First-principles data

compound & space group & system & method & minimum optical phonon frequency ω$_{min}$ at the Γ point (imaginary modes negative) [cm⁻¹] \\
\hline
BaNa2Mg & Fm-3m & - & vdW-DF3-opt2 & 90.37 \\
Hf$_2$S (dihafnium sulfide) & P6$_3$/mmc & (10$\bar{1}$0)-plane biaxial strain: -2.4% & MACE-MPA-0 (machine-learned potential) & 63.42 \\